1. Chevrel-phase Mo6US8, +1% biaxial strain in the (10-10) plane: PBEsol+D3(BJ)-ATM (remark: doubtful: the result may have an error that comes from the set-up or the analysis) largest spin moment on one atom 1.998 μB